Simulation summary

compound	space group	functional	conduction-band effective mass [mₑ]
Cd1 P1 Se3	R-3	LDA	0.16
C6 Si5 Sn1	Pm	r²SCAN	0.29